Simulation summary

According to DFT-r2SCAN, NiRu2Ga3 (Cmmm) has a lightness in the CIE L*a*b* color space of 75, a CIELAB red-green coordinate a* of 0.00, a yellowness (b*) of 2 and a CIELAB chroma C* of 3.

At the DFT-r2SCAN level, tetragonal AgBi₂Sc (P4/mmm) shows a lightness in the CIE L*a*b* color space of 82, a CIELAB red-green coordinate a* of 1, a yellowness (b*) of 8 and a CIELAB chroma C* of 8.